{"formula": "amorphous mixed oxide of indium, gallium and zinc in the atomic proportions 2:1:2", "case": "O atom (bonded to 2 In and 1 Zn; 3.37 Å from the defect) at interstitial H (charge -1; as a hydroxyl; nearest metals Zn at 2.3 Å, In at 2.5 Å, Zn at 2.5 Å, In at 2.6 Å and Ga at 2.7 Å)", "xc": "DFT (r2SCAN)", "remark": "not checked against measurements; a learned potential made the glass; it may ionize in a larger cell; metals trap two of the electrons, and in HSE06 such forms are almost never as stable as charge +1; includes a lasting rearrangement of the glass; without the cell's charged background, about 0.2 eV higher per unit of positive charge; with the core hole its sign may differ", "initial-state contribution to the O 1s binding energy shift from the average over O atoms in the defect-free film [eV]": -0.38, "O 1s binding energy shift in the initial-state approximation, relative to the same atom without the defect [eV]": -0.13}